Simulation summary

crystal, symmetry, case, expt., method, remark, result
CuAl3, P4/mmm, "(110) surface, 9.8 Å film", -, DFT-PBEsol, -, mean distance to the nearest neighbour 2.601 Å; distance between the film's outermost nuclei 8.083 Å; shortest distance between two atoms 2.482 Å
Ti2CuAl, "P4/mmm, No. 123", -, -, PET-MAD-S 1.6 (machine-learned potential), -, formation energy -0.25 eV per atom
ordered Sn0.25Si0.75C, "P3m1, No. 156", "substitutional Sc on the Sn site, under +1.5% of biaxial strain in the (0001) plane (on the ordered crystal's own axes), 1 in 4", -, DFT-PBE, doubtful, substitution energy -0.88 eV
BiSbTe3, R3m, -, -, r2SCAN+D4, doubtful: it includes the strain energy of another functional's geometry, formation energy -0.19 eV per atom
(110) IrSn2 surface, "Fm-3m, No. 225", 9.0 Å film, -, DFT-PBEsol, -, mean distance to the nearest neighbour 2.694 Å; distance between the film's outermost nuclei 6.856 Å; shortest distance between two atoms 2.646 Å
ordered In0.5Ga0.5N, "R3m, No. 160", "neutral Ga-site vacancy, 28-atom cell, from the pure elements", -, DFT-PBEsol, -, formation energy 7.10 eV
ordered Hf0.75Ti0.25O2, "I-42m, No. 121", "neutral H interstitial defect, 24-atom cell, from the pure elements", -, DFT (LDA), doubtful: it includes the strain energy of another functional's geometry, formation energy 1.49 eV
TaSi3C2Ge2, Pm, -, -, r2SCAN+SOC, -, density of states within about 0.4 eV of the Fermi level 0.180 states/eV per atom
monoclinic Ga2O3, -, -, "formation enthalpy = -1089.1 kJ/mol (monoclinic, 298 K)", PBE+D4, doubtful: it includes the strain energy of another functional's geometry, formation energy -1.92 eV per atom
HfWC, "P3m1, No. 156", "substitutional N on the C site, 1 in 9", -, DFT (r2SCAN), -, lattice constant a 3.113 Å; lattice constant c 4.979 Å; mean distance from the doped site to its 6 nearest neighbours 2.199 Å; change in volume per atom -0.359 %
Ge, P63/mmc, -, -, DFT-PBEsol, -, density of states within about 0.2 eV of the Fermi level 0.441 states/eV per atom; mean Fermi velocity 12.49 10⁵ m/s
Al3InB2P2As4, "C2, No. 5", -, -, DFT-PBE, -, volume 20.1 Å³ per atom
(001) rock salt TaC surface, -, 9.0 Å film, TaC (phase not stated): mean surface energy = 1.29 J/m² (1373 K), RPBE, -, surface energy 1.37 J/m²
(100) NaAlGe surface, "P4/nmm, No. 129", 10.4 Å film, -, DFT-PBE, doubtful: it includes the strain energy of another functional's geometry, surface energy 0.55 J/m²
In2NCl, Pmn21, -, -, SevenNet-l3i5+D3(BJ) (machine-learned potential), doubtful: it relaxed to a cell whose proportions differ from the given one's by over 8%, volume 23.9 Å³ per atom
(100) CoCuAl2 surface, "Pmn21, No. 31", 8.3 Å film, -, DFT (LDA), -, work function 4.65 eV